Simulation summary

## Si-doped Cu(110) (one substitutional dopant, site 3.7 Å below the surface)
BEEF-vdW on rescaled rev-vdW-DF2 geometries results
remark: the same calculation in rev-vdW-DF2 missed its lab check on pure metals
ΔE_sub (Si from Si(s), Cu to Cu(s)): -0.14 eV

## gas-phase dissociative ionization e⁻ + GeMe(OH)2 → GeMe(OH)⁺ + OH + 2 e⁻
ωB97M-V//ωB97X-D3(BJ) results
remark: not checked against measurements
0 K thermochemical limit for the reaction: 11.11 eV

## gaseous SiCl3(dmae)⁺, doublet, cation of: trichloro(2-dimethylaminoethoxy)silane
ωB97X-D3(BJ) results
Hirshfeld spin population on the 2-dimethylaminoethoxo ligand: 1

## gas-phase dissociative ionization e⁻ + c-C4H6F2 → C4H5F2⁺ (SMILES FC1(F)[CH]CC1) (rearranged) + H + 2 e⁻, parent molecule: 1,1-difluorocyclobutane
CCSD(T)//ωB97X-D3(BJ) results
0 K thermochemical limit for the reaction: 11.49 eV

## Si3H8* dissociation into SiH3SiH2SiH2* and H* on the Si-terminated C49-TiSi2(021) surface (a < c < b)
optB88-vdW//rev-vdW-DF2 results
remark: the same calculation in rev-vdW-DF2 missed its lab check; an adsorbate has partly split; the barrier may be too low, as DFT didn't follow the whole path
transition-state energy relative to the adsorbed reactant: 0.22 eV

## tetragonal Pt5GaP (No. 123), r2SCAN structure
LAK results
remark: the lattice has imaginary phonons at 295 K in one or more functionals
product of bulk resistivity and electron mean free path for current along a, with constant mean free path: 40.7 ×10⁻¹⁶ Ω m²
resistivity–mean free path product for transport along c, constant-λ approximation: 31.2 ×10⁻¹⁶ Ω m²
resistivity × mean free path (constant MFP, based on direction-averaged conductivity): 37.0 ×10⁻¹⁶ Ω m²

## quartz (SiO2) (No. 154), aluminum-arsenic pair (AlSi–AsSi), charge +1, spin 1/2, about C1 symmetry
PBEsol on HSE06 geometries results
remark: HSE06, which gave the structure, may spread the hole too far
summed spin population Σρ(Al): -0.01 electrons
summed spin population Σρ(As): 0.00 electrons
summed spin population Σρ(O): 1.02 electrons
summed spin population Σρ(Si): -0.01 electrons

## Al, tungsten-vacancy complex (WAl–VAl), in the lowest form on its migration path
RPBE results
remark: the same calculation in PBEsol missed its lab check
minimum principal component of the elastic dipole tensor (positive = expansive): -6.0 eV
middle principal value of the elastic dipole tensor P_ij (positive = expands the crystal): -5.0 eV
maximum eigenvalue of the elastic dipole tensor P_ij (positive = expansive): -5.0 eV

## amorphous TiO2 with 4.1 OH per nm², reaction O-H* + RuO4 → O-RuO3(OH)*, 1.46 nm² cell
r2SCAN+rVV10 results
remark: this method missed its lab check on barriers; one patch of a glass that a learned potential made
surface reaction barrier starting from the adsorbed state: 1.25 eV
transition-state level, with the zero of energy at the separated reactants: 0.53 eV

## Er replacing a host Li atom at the 180° domain wall lying in the (11-20) plane of ferroelectric LiNbO3 (R3c), the Y wall, charge +2, defect at (0.25, 0.25, 0.25) of the non-polar parent's rhombohedral cell, one defect per 82 Å² of wall
r2SCAN+rVV10 results
remark: not checked against measurements
domain-wall motion barrier without the defect, for the same wall area: 0.212 eV

## IrCl(CO) on Al/Ir-terminated IrAl(110)
RPBE//rev-vdW-DF2 results
remark: the same calculation in rev-vdW-DF2 missed its lab check
formation energy relative to Ir(s), CH4(g), H2O(g), HCl(g) and H2(g): 1.27 eV

## adsorbed CF3 on Rh(211)
RPBE//rev-vdW-DF2 results
remark: the same calculation in rev-vdW-DF2 missed its lab check
formation energy E_f with respect to gaseous HF, CH4 and H2: 2.76 eV

## free-standing (010) slab of monoclinic (P21/c) Hf0.5Zr0.5O2 with 6 cation layers, Hf and Zr in alternate planes, with 1 × (3 O replaced by 2 N) on each face per 27 Å² cell
one-shot HSE06 on r2SCAN+rVV10 orbitals and geometries results
remark: not checked against measurements; the k-mesh can miss a band edge
E_vac − E_CBM(bulk) at the surface with the higher vacuum level: 3.48 eV
depth of the bulk conduction band minimum below vacuum on the lower-vacuum-level side: 1.40 eV

## hydrogenated amorphous silicon nitride (SiN:H) with 20% H (modelled as Si44N62H26), reaction Si-H + H2O → Si-OH + H2 of one molecule with one Si-H bond, at one 1.49 Å bond picked for a low transition state, with the attacked Si bonded to 1 H and 3 N, and the leaving H to 1 Si, in the product
r2SCAN+rVV10 results
remark: the glass is a bond-switching model
d(Si–O) between the attacked atom and the O from the molecule: 1.66 angstrom

## gaseous ReO2H, name: hydridodioxorhenium
binary-encounter-Bethe (BEB) theory on Hartree-Fock orbitals with an ωB97M-V threshold results
remark: not checked against measurements; its ionization threshold is unsure; Hartree-Fock's electronic state may differ from DFT's; a ground state's spin is unsure
electron-impact ionisation rate coefficient for Maxwellian electrons at kT = 2 eV: 6.7e-17 m³/s
electron-impact ionisation rate coefficient for Maxwellian electrons at kT = 3 eV: 7.3e-16 m³/s
electron-impact ionisation rate coefficient for Maxwellian electrons at kT = 5 eV: 6.1e-15 m³/s
electron-impact ionisation rate coefficient for Maxwellian electrons at kT = 10 eV: 3.9e-14 m³/s

## the gas-phase reaction Al(C2H5)2I → AlH(C2H5)I + C2H4
rev-vdW-DF2//PBE0-D3(BJ) results
remark: the same calculation in ωB97M-V missed its lab check
Δ_rH(298 K): 118.0 kJ/mol

## gas-phase dissociation Se(OH)(OEt)⁺ → Se(OH) + OEt⁺ (rearranged)
ωB97M-V//ωB97X-D3(BJ) results
remark: not checked against measurements
energy of dissociation at 0 K: 0.31 eV

## the gas-phase dissociative ionization e⁻ + V(NMe2)4 → V(NMe2)3⁺ + NMe2 + 2 e⁻
B2GP-PLYP-D3(BJ)//ωB97X-D3(BJ) results
remark: not checked against measurements; spin-contaminated
0 K thermochemical limit for the reaction: 9.13 eV

## bare (110)-oriented molybdenum surface, Cl atom (in Cl3W; bonded to W, and to 3 Mo of the surface) of the adsorbed product of the step WCl4* → WCl3* + Cl* (earlier: WCl5 dissociates at its bond to Cl), coverage 0.89 per nm²
PBEsol ΔSCF on r2SCAN+rVV10 geometries results
remark: not checked against measurements; the product may have lower forms
Cl 2p3/2 binding energy plus the adsorbate-free surface's work function minus the 2p3/2 binding energy of Cl bonded to H in gaseous HCl: -2.88 eV

## amorphous HfO2 with 6.7 OH per nm², reaction O-H* + Hf(MeCp)2Me(OMe) → O-Hf(MeCp)2Me* + MeOH (Hf(MeCp)2Me(OMe) = methoxo(methyl)bis(methylcyclopentadienyl)hafnium) at a full inhibitor layer of butanethiol (bound by BuSH + OH* → C4H9S* + H2O; 3.3 per nm²), 1.19 nm² cell
HSE06-D3(BJ)//r2SCAN+rVV10 results
remark: not checked against measurements; a surface atom is drawn up, over an unknown barrier; an unconfirmed saddle; one patch of a glass that a learned potential made
transition-state level, with the zero of energy at the separated reactants: 0.64 eV
surface reaction barrier starting from the adsorbed state: 1.73 eV
change in transition-state energy on inhibition, inhibited minus uninhibited, most favourable site on each surface: 1.49 eV

## aqueous-phase Si–F cleavage through H3PO4 attack on a Si(SiH3)3–F cluster representing silicon after halogen etching, 3 further explicit waters, etchant at 1 mol/L, associative path
PBE0-D3(BJ)/SMD//B3LYP-D4 results
remark: this method missed its lab check
relative Gibbs energy of the pre-reactive complex (25 °C, separated reactants as zero): 24.6 kJ/mol
ΔG of the adduct intermediate with respect to the separate reactants at 25 °C: 51.7 kJ/mol
free-energy change from the separated reactants to the second transition state (Si–F bond scission accompanied by hydrogen transfer) at 25 °C: 65.6 kJ/mol
relative Gibbs energy of the post-reaction complex (25 °C, separated reactants as zero): 12.6 kJ/mol

## free pair of neutral titanium and platinum atoms, lowest electronic state found, relative to the separate atoms
scalar-relativistic r2SCAN results
remark: not checked against measurements
interatomic potential at 0.7 Å: 696.6 eV
interatomic potential at 0.8 Å: 399.2 eV
interatomic potential at 0.9 Å: 235.1 eV

## free pair of neutral aluminum and cobalt atoms, lowest electronic state found, relative to the separate atoms
scalar-relativistic PBE0 results
remark: not checked against measurements
interatomic potential at 1 Å: 53.31 eV
interatomic potential at 1.1 Å: 32.79 eV
interatomic potential at 1.2 Å: 20.73 eV
interatomic potential at 1.3 Å: 13.23 eV
interatomic potential at 1.4 Å: 8.040 eV
interatomic potential at 1.5 Å: 4.647 eV

## F⁻-induced scission of the Si-Br bond of the halogen-etched Si model cluster Si(SiH3)3-Br in water, 3 further explicit waters, etchant at 1 mol/L, associative path
ωB97M-V/C-PCM//B3LYP-D4 results
remark: this method missed its lab check
relative Gibbs energy of the pre-reactive complex (25 °C, separated reactants as zero): 44.3 kJ/mol
ΔG of the adduct intermediate with respect to the separate reactants at 25 °C: -48.9 kJ/mol
relative Gibbs energy of the post-reaction complex (25 °C, separated reactants as zero): -54.1 kJ/mol